First-principles data

- MgCrCo2P2 [P21/m], (101) surface: r²SCAN specific surface energy 1.43 J/m^2
- Al6Zn2Sc3Ge [Pmmm], (001) face: PBEsol specific surface energy 1.43 J/m^2
- La2PbSe4 [I-42d], (112) face: r²SCAN specific surface energy 0.49 J/m^2
- AuZnPS4 [I-4], (110) face: r2SCAN+rVV10 specific surface energy 0.55 J/m^2
- Nb9Ge2Sb [P-3c1], (11-20) face: r²SCAN specific surface energy 2.06 J/m^2
- Co2CuO4 [I41/amd], (001) face: r²SCAN (remark: may be polar) specific surface energy 1.48 J/m^2
- CaAuSi3 [I4mm], (213) surface: r²SCAN specific surface energy 0.84 J/m^2
- ZrHfO [P31m], (2-1-11) face: r²SCAN specific surface energy 1.92 J/m^2
- AlRhNb6 [Pm-3], (210) face: r²SCAN specific surface energy 2.54 J/m^2
- Sn4InSr [Cmmm], (131) face: PBEsol specific surface energy 0.41 J/m^2
- CoGaO3 [C2/m], (20-1) surface, no spin: r²SCAN specific surface energy 1.03 J/m^2
- Ti6ON [P-31c], (11-23) face: r²SCAN specific surface energy 2.22 J/m^2
- AlBS3 [Cc], (11-2) face: r²SCAN (remark: may be polar) specific surface energy 0.54 J/m^2
- Mg3K6As4S12 [I-43d], (211) face: r²SCAN (remark: perhaps lowered by a distortion) specific surface energy 0.25 J/m^2
- GaZnAsS [R3m], (11-20) face: r2SCAN+rVV10 specific surface energy 0.74 J/m^2
- Pd5SnSi [P4/mmm], (001) surface: r²SCAN specific surface energy 1.44 J/m^2